Simulation summary

r²SCAN gives NbGe6 (P-1, no. 2) a D_calc of 6.26 g/cm^3, an E_compound − E_competing phases of 112 meV per atom, a cohesive energy per atom of 4.27 eV atom⁻¹ and a density of states at the Fermi level of 0.22 per eV per atom.